DFT results

Crystal; Space group; System; Theory; Remark; Result; measured
orthorhombic ordered K₁.₅Rb₀.₅NiO₂; Amm2; -; PBE; -; "crystallographic density Dx 2.966 g/cm3; nearest-neighbor distance averaged over all atoms 2.134 Å; a-axis length 5.773 Å; b lattice parameter 5.779 Å; c-axis length 12.89 Å; average distance between Rb and its 5 nearest neighbours 2.884 Å"; -
orthorhombic ordered W₀.₅Mo₀.₅GeSi; Amm2; neutral vacant silicon site (Va_{Si}) (next to 3 Ge, 3 Mo, 2 Si and 2 W), 36-atom cell, μi = μi(pure element); MACE-MPA-0 (machine-learned potential); -; E_form 1.78 eV; -
trigonal GaAlNP; P3m1; neutral aluminum-on-gallium antisite defect (Al_{Ga}), 36-atom cell, μi = μi(pure element); r2SCAN; doubtful: it includes the strain energy of another functional's geometry; E_form -1.29 eV; -
Co2Zn11; I-43m; neutral Zn vacancy (site 2 of 3), 26-atom cell; PBE; -; "average DOS within approximately ±0.4 eV of the Fermi level 0.480 states/eV per atom; spin polarization around the Fermi energy -16.52 %; total magnetic moment per cell 1.624 μB; maximum atom-resolved spin moment 0.448 μB"; -
GeSi3O8; Immm; (001) surface, 9.1 Å film; PBEsol; -; ionisation energy 7.50 eV; -
In2SeS; P63mc; -; PET-OMat-S+D3(BJ) (machine-learned potential); -; compression modulus 32 GPa; -
orthorhombic MnCoB₂; Pmn2₁; -; PBEsol; -; theoretical energy gap 0.00 eV; -
orthorhombic PtNiSi₂; Pmc2₁; (010) surface, 17.2 Å thin film; LDA; -; γ_surf 2.45 J/m²; -
Cu2Sb-type manganese aluminum germanide; -; (100) surface, 3.8 Å thin film; LDA; -; "average DOS within approximately ±0.2 eV of the Fermi level 0.867 states/eV per atom; spin polarization around the Fermi energy -51.94 %; maximum atom-resolved spin moment 3.339 μB"; -
W2Mo3; C2/m; (100) surface, 19.2 Å film; PBE; -; workfunction 4.04 eV; -
anhydrous sodium sulfate-V; -; -; WC; doubtful: it includes the strain energy of another functional's geometry; formation enthalpy -1.83 eV/atom; formation enthalpy = -1384.5 kJ/mol (298 K)
trigonal GeSi₅; P3̄m1; neutral copper at an interstitial site (Cuᵢ), germanium-rich, 48 atoms/cell; PET-OMat-S (machine-learned potential); -; E_form 1.59 eV; -
rhombohedral In₄NP₂As; R3m; (112̄0) surface, 4.0 Å thin film; PET-OMat-S (machine-learned potential); -; γ_surf 0.34 J/m²; -
orthorhombic PtAuSn₈; C222; (100) surface, 12.9 Å thin film; r2SCAN; doubtful: it includes the strain energy of another functional's geometry; γ_surf 0.56 J/m²; -
orthorhombic ordered Hf₀.₇₅Zr₀.₂₅N; Cmmm; neutral vacant zirconium site (Va_{Zr}), biaxial ε∥ = +0.75% in (001) ({110} in cubic indices), 32 atoms/cell; PBEsol; -; "average outward movement of the atoms coordinating the defect site 0.047 Å; largest displacement magnitude among host-lattice atoms 0.078 Å"; -
tetragonal YVRu₂; P4/mmm; -; PBEsol; -; formation enthalpy -0.20 eV/atom; -